Computed values

Crystal & Case & Theory & Remark & Result \\
\hline
reaction Ru(chd)* → Ru(cyclo[CH2CHCHCHCHCH])* + H* on Ru(0001) & chd: 1,3-cyclohexadiene & rev-vdW-DF2 & this method missed its lab check; the barrier may be too low, as DFT didn't follow the whole path & reaction barrier measured from the adsorbed reactant 0.55 eV \\
reaction Mo(N(CH3)2)4* → Mo(CH3NCH2)(N(CH3)2)3* + H* on Mo(110) & - & RPBE//rev-vdW-DF2 & - & reaction barrier measured from the adsorbed reactant 0.21 eV; apparent activation energy relative to the gas-phase reactant -0.26 eV \\